Computed values

BPSG with an atomic ratio B:P:Si = 3:2:14 (modeled as Si28B6P4O75), one NH3 molecule by PBE0-D3(BJ) on r2SCAN+rVV10 geometries (remark: not checked against measurements; the glass is a bond-switching model; in some cells a lower path may be missing, or a structure isn't fully relaxed, or the barrier is only a lower bound for its path) → diffusion energy barrier ΔE_diff (top of the easiest pathway through the glass, with the lowest-energy site as zero), median value for 5 cells 1.62 eV
amorphous Al2SiO5, one He atom by rev-vdW-DF2 on r2SCAN+rVV10 geometries (remark: not checked against measurements; a learned potential made the glass; in some cells counted from a lower form of the glass) → diffusion energy barrier ΔE_diff (top of the easiest pathway through the glass, with the lowest-energy site as zero), median value for 5 cells 0.97 eV
amorphous SiBCN with 8% H (modelled as Si28B24N54C8H10), one CH4 molecule, at one cell's bottleneck, in a ring of 8 Si, 3 B and 11 N atoms, centred 1.61 Å from the nearest atom of the undisturbed glass, closest contact H to H 1.89 Å by r2SCAN on r2SCAN+rVV10 geometries (remark: not checked against measurements; the glass is a bond-switching model; for the intact gas, which may also react with the glass; counted from a lower form of the glass) → diffusion barrier (highest point on the lowest-barrier path through the glass, relative to the lowest-energy site) 2.25 eV
amorphous Si4O5N2, one CO molecule by PBE0-D3(BJ) on r2SCAN+rVV10 geometries (remark: not checked against measurements; a learned potential made the glass; for the intact gas, which may also react with the glass; in some cells a lower site may be missing) → diffusion energy barrier ΔE_diff (top of the easiest pathway through the glass, with the lowest-energy site as zero), median value for 5 cells 1.94 eV